Computed values

Q: What does r²SCAN-D4//ωB97X-D3(BJ) give for the gas-phase DEA channel La(SiH3)3 + e⁻ → La(SiH3)2 + SiH3⁻ (remark: not checked against measurements)?
A: The 0 K thermochemical threshold energy is 0.89 eV.

Q: What does B2GP-PLYP-D3(BJ)//ωB97X-D3(BJ) give for the gas-phase dissociative electron attachment e⁻ + CH2OMe → OCH3 + CH2⁻ (parent molecule: methoxymethyl radical) (remark: not checked against measurements)?
A: The 0 K thermochemical threshold energy is 3.57 eV.

Q: What does CCSD(T)//ωB97X-D3(BJ) give for the loss of H⁻ from HSCH2CH2SH on gas-phase electron attachment to leave neutral HSCH2CH2S (parent molecule: 1,2-ethanedithiol) (remark: not checked against measurements)?
A: The 0 K thermochemical threshold energy is 2.96 eV.

Task: estimate the r²SCAN-D4//ωB97X-D3(BJ) result for the gas-phase dissociative ionization e⁻ + LaCl3(OH2) → LaCl3⁺ + H2O + 2 e⁻ (remark: not checked against measurements).
Answer: 0 K thermochemical threshold energy 10.84 eV

Q: What does ωB97M-V//ωB97X-D3(BJ) give for dissociative electron capture by gaseous RhH(PF3) to give Rh(PF3)⁻ and atomic hydrogen (remark: not checked against measurements)?
A: The 0 K thermochemical threshold energy is 1.52 eV.

Q: What does PBE0-D3(BJ)//ωB97X-D3(BJ) give for the gas-phase dissociative electron attachment e⁻ + TaO(OH)3 → Ta(OH)3 + O⁻ (remark: not checked against measurements)?
A: The 0 K thermochemical threshold energy is 6.66 eV.

Q: What does r²SCAN-D4//ωB97X-D3(BJ) give for the gas-phase ion-pair formation e⁻ + MgEt(OH) → MgEt⁺ + OH⁻ + e⁻ (remark: not checked against measurements)?
A: The 0 K thermochemical threshold energy is 9.43 eV.

Task: estimate the B2GP-PLYP-D3(BJ)//ωB97X-D3(BJ) result for the gas-phase dissociative ionization e⁻ + AlH2(vinyl) → AlH2 + C2H3⁺ + 2 e⁻ (remark: not checked against measurements).
Answer: 0 K thermochemical threshold energy 12.46 eV

Task: estimate the r²SCAN-D4//ωB97X-D3(BJ) result for the gas-phase dissociative ionization e⁻ + InCl3(PMe3) → InCl2(PMe3)⁺ + Cl + 2 e⁻ (remark: not checked against measurements).
Answer: 0 K thermochemical threshold energy 10.36 eV

Task: estimate the r²SCAN-D4//ωB97X-D3(BJ) result for the gas-phase dissociative electron attachment e⁻ + InClI → InCl + I⁻ (remark: not checked against measurements).
Answer: 0 K thermochemical threshold energy -1.97 eV

Task: estimate the PBE0-D3(BJ)//ωB97X-D3(BJ) result for the gas-phase dissociative ionization e⁻ + GeH2Et → GeH2⁺ (as loosely held pieces) + C2H5 + 2 e⁻ (remark: not checked against measurements).
Answer: 0 K thermochemical threshold energy 10.85 eV

Q: What does ωB97M-V//ωB97X-D3(BJ) give for the gas-phase dissociative ionization e⁻ + AlH2(NMe3) → AlH2⁺ + NMe3 + 2 e⁻ (remark: not checked against measurements)?
A: The 0 K thermochemical threshold energy is 8.10 eV.

Task: estimate the PBE0-D3(BJ)//ωB97X-D3(BJ) result for the gas-phase dissociative ionization e⁻ + ScCl3(SMe2) → ScCl3⁺ + Me2S + 2 e⁻ (remark: not checked against measurements).
Answer: 0 K thermochemical threshold energy 12.11 eV

Task: estimate the CCSD(T)//ωB97X-D3(BJ) result for the BF⁺ + NH2 + 2e⁻ channel in electron ionization of gas-phase BF(NH2) (remark: not checked against measurements).
Answer: 0 K thermochemical threshold energy 14.33 eV

Task: estimate the PBE0-D3(BJ)//ωB97X-D3(BJ) result for the gas-phase dissociative electron attachment e⁻ + TaF5(thf) → TaF4(thf) + F⁻ (thf: tetrahydrofuran) (remark: not checked against measurements).
Answer: 0 K thermochemical threshold energy 2.98 eV

Task: estimate the PBE0-D3(BJ)//ωB97X-D3(BJ) result for the gas-phase dissociative electron attachment e⁻ + Al(nPr)Cl2 → AlCl2 + nPr⁻ (remark: not checked against measurements).
Answer: 0 K thermochemical threshold energy 3.40 eV

Q: What does ωB97M-V//ωB97X-D3(BJ) give for the gas-phase EI fragmentation pathway LaH3 + e⁻ → LaH2 + H⁺ + 2e⁻ (remark: not checked against measurements)?
A: The 0 K thermochemical threshold energy is 16.45 eV.

Q: What does r²SCAN-D4//ωB97X-D3(BJ) give for the loss of O⁻ from FeOF on gas-phase electron attachment to leave neutral FeF (remark: not checked against measurements; a ground state's spin is unsure)?
A: The 0 K thermochemical threshold energy is 3.41 eV.

Task: estimate the PBE0-D3(BJ)//ωB97X-D3(BJ) result for the gas-phase dissociative electron attachment e⁻ + Si(vinyl)2 → Si(vinyl) + C2H3⁻ (remark: not checked against measurements).
Answer: 0 K thermochemical threshold energy 2.98 eV

Task: estimate the PBE0-D3(BJ)//ωB97X-D3(BJ) result for the FeBr(CO)⁺ + CO + 2e⁻ channel in electron ionization of gas-phase FeBr(CO)2 (remark: not checked against measurements; a ground state's spin is unsure).
Answer: 0 K thermochemical threshold energy 9.04 eV

Task: estimate the B2GP-PLYP-D3(BJ)//ωB97X-D3(BJ) result for the gas-phase ion-pair formation e⁻ + SiCl3(StBu) → SiCl3⁻ + StBu⁺ (rearranged) + e⁻ (remark: not checked against measurements).
Answer: 0 K thermochemical threshold energy 7.22 eV

Task: estimate the PBE0-D3(BJ)//ωB97X-D3(BJ) result for the gas-phase dissociative electron attachment e⁻ + PCl2(OiPr) → PCl2⁻ + OiPr (remark: not checked against measurements).
Answer: 0 K thermochemical threshold energy 2.14 eV

Q: What does PBE0-D3(BJ)//ωB97X-D3(BJ) give for the gas-phase DEA channel CF3CHFCF3 + e⁻ → CF3CHF + CF3⁻ (parent molecule: 1,1,1,2,3,3,3-heptafluoropropane) (remark: not checked against measurements)?
A: The 0 K thermochemical threshold energy is 2.23 eV.

Q: What does PBE0-D3(BJ)//ωB97X-D3(BJ) give for the gas-phase dissociative ionization e⁻ + RhCp(C2Me2)(CO) → RhCp(CO) + MeC≡CMe⁺ + 2 e⁻ (C2Me2: 2-butyne) (remark: not checked against measurements; a ground state's spin is unsure)?
A: The 0 K thermochemical threshold energy is 11.06 eV.